According to LDA, Be4NiSi (beryllium nickel silicide) (#216) (remark: doubtful) has a density of states within about 0.4 eV of the Fermi level of 0.253 states/eV per atom. At the PW91 level, the delafossite CuRhO2 (11-20) surface (9.2 Å film) shows an electron affinity of 4.4 eV. According to PET-OMat-S (machine-learned potential), a 2D slab of ordered GeTe0.75Se0.25 has an energy of mixing from GeSe and GeTe as such sheets of 5.885 meV/atom. According to MACE-MPA-0+D3(BJ) (machine-learned potential), ordered Ge0.5Sn0.25Si0.25O2 (#6) has a shear modulus (Hill average) of 131.0 GPa, a Young's modulus (Hill average) of 328.8 GPa, a highest zone-centre vibration of the computed cell of 841.5 cm⁻¹ and an energy of mixing from GeSiO4 and GeSnO4 in the Pmn21 structure of 33.53 meV/atom. According to LDA, the (110) surface of zinc-blende SiGe (F-43m) (3.9 Å film, hydrogen-capped) has a theoretical smallest direct gap of 2.199 eV. At the PW91 level, a neutral In-on-Ga antisite (next to 3 As and 1 P) in In2GaPAs2 (#1) (24-atom cell, from the pure elements) (remark: doubtful: it includes the strain energy of another functional's geometry) shows a defect formation energy of 0.3 eV. At the SCAN level, a neutral Si-on-Mo antisite in molybdenum disilicide (#69) (under +0.75% of biaxial strain in the (110) plane, 27-atom cell, Si-rich) (remark: doubtful: it includes the strain energy of another functional's geometry) shows a defect formation energy of 4.1 eV. According to r2SCAN, the (10-10) surface of MgS (P63mc) (3.5 Å film) (remark: doubtful: it includes the strain energy of another functional's geometry) has a surface energy of 0.5 J/m². At the r2SCAN+rVV10 level, Ge2Bi2Se5 (P-3m1) shows a volume of 26 Å³ per atom. At the LDA level, substitutional As on the Se site in ordered Cd0.5Hg0.5Se0.25Te0.75 (#156) (1 in 4) (remark: doubtful: it includes the strain energy of another functional's geometry) shows a substitution energy of 1.0 eV. According to PBEsol, substitutional Mg on the Al site in Bi2FeAlO6 (bismuth iron aluminum oxide) (#146) (1 in 4) has a theoretical widest gap near the Fermi level of 0.334 eV. According to TPSS, a neutral Si vacancy defect (next to 4 Ge, 1 Mo, 1 Si and 4 W) in W2MoGe2Si4 (#44) (27-atom cell, from the pure elements) (remark: doubtful: it includes the strain energy of another functional's geometry) has a defect formation energy of 2.6 eV. According to PBE+D3(BJ), Br substituting for Se (site 1 of 4) in Mo4Se4TeS3 (Cm) (1 in 8) has a lattice constant a of 26.17 Å, a lattice constant b of 3.252 Å, a lattice constant c of 5.614 Å, a mean distance from the doped site to its 3 nearest neighbours of 2.604 Å and a change in volume per atom of -0.004 %. According to PBE, a neutral vanadium-on-Ta antisite in TaNbVN3 (tantalum niobium vanadium nitride) (#156) (24-atom cell) has a density of states within about 0.4 eV of the Fermi level of 0.153 states/eV per atom. At the PBE level, Rb2PdHgI6 (I4/mmm) shows an energy of formation of -0.9 eV per atom. At the PBE level, Nb4C2PS (#187) shows a volume of 14 Å³ per atom.